Simulation summary

iron thioaluminate (space group I-4) by r2SCAN meta-GGA -> total magnetic moment per atom 0.00 Bohr magnetons per atom
SrMg2In6 (space group Immm) by r2SCAN meta-GGA -> mean net atomic charge of Sr from Bader analysis 1.40 e, mean net atomic charge of Mg from Bader analysis 1.49 e, mean net atomic charge of In from Bader analysis -0.73 e
CaThH4 (space group P4/mmm) by r2SCAN meta-GGA -> electron occupation of the 6d subshell per thorium atom 3.1, thorium 6d band centre (filled states only, Fermi level at zero) -2.96 eV, electron occupation of the 5f subshell per thorium atom 0.4, thorium 5f band centre (filled states only, Fermi level at zero) -3.03 eV, electron occupation of the 1s subshell per hydrogen atom 1.2, hydrogen 1s band centre (filled states only, Fermi level at zero) -4.72 eV
Ca6AuIn5 (space group Cmmm) by r2SCAN meta-GGA -> mean Bader basin volume V_Bader of Ca 15.3 Å^3, mean Bader basin volume V_Bader of Au 38.7 Å^3, mean Bader basin volume V_Bader of In 39.8 Å^3
Ce2TaS6 (space group P21/c) by HSE06 hybrid DFT -> calculated energy band gap 0.00 eV
La4Au3Sn (space group Pmm2) by r2SCAN meta-GGA -> mean Bader basin volume V_Bader of La 24.6 Å^3, mean Bader basin volume V_Bader of Au 33.0 Å^3, mean Bader basin volume V_Bader of Sn 35.1 Å^3
CsNaZnBr4 (space group P21/m) by r²SCAN+rVV10 shifted to the HSE06 gap -> photon energy at which the direct absorption coefficient reaches 1 μm⁻¹ 5.02 eV, calculated absorption onset relative to the band gap 0.08 eV, photon energy at which the direct absorption coefficient reaches 10 μm⁻¹ 5.81 eV, direct optical absorption coefficient α at λ = 589 nm 0.00 per μm, limiting efficiency of a 0.5-micrometre-thick solar cell based on the direct absorption spectrum 0.0 %
Sc3Ag3Au2 (space group P-62m) by r2SCAN meta-GGA -> rigidity modulus 39.1 GPa, elastic modulus 103 GPa, Poisson's ratio ν 0.32, mass density 9.03 g/cm³, bulk modulus −V(∂P/∂V) 94.3 GPa, universal anisotropy factor AU 0.15
K2Be3SiAs4 (space group C222) by r2SCAN meta-GGA -> E_f -0.45 eV per atom
rhombohedral dichromium trisulfide (space group R-3) by r2SCAN meta-GGA -> conduction-band effective mass 1.00 m₀
strontium arsenide (space group Pnma) by r²SCAN+rVV10 -> elastic stiffness constant C44 25.8 GPa, elastic stiffness constant C55 26.4 GPa, elastic stiffness constant C66 25.7 GPa
La5Se5S (space group C2/m) by r²SCAN+rVV10 -> L* (CIELAB colour) 44, CIELAB a* -11, CIELAB b* -3, CIE 1976 a,b chroma 11
ScHfIrZn (space group F-43m) by r2SCAN meta-GGA -> imaginary dielectric function ε2 (interband only) at 3 eV 12, imaginary dielectric function ε2 (interband only) at 5 eV 13
CrNbS4 (space group P2/m) by r²SCAN+rVV10 -> principal component of the electric field gradient at the chromium site 2.68 ×10²¹ V/m², asymmetry parameter η of the Cr EFG tensor 0.79, magnitude of the Cr quadrupole coupling constant 9.72 MHz, highest pure quadrupole resonance frequency of chromium 5.34 MHz, principal component of the electric field gradient at the niobium site -5.07 ×10²¹ V/m², asymmetry parameter η of the Nb EFG tensor 0.99
Ag2MgZr2F14 (space group C2/m) by r2SCAN meta-GGA -> maximum sphere-projected spin moment 0.47 μ_B
Cs3InBi2 (space group Ibam) by r²SCAN+rVV10 -> VBM-referenced center of mass of the occupied Bi 6s partial DOS -9.85 eV, electron occupation of the 6p subshell per bismuth atom 4.1, VBM-referenced center of mass of the occupied Bi 6p partial DOS -1.00 eV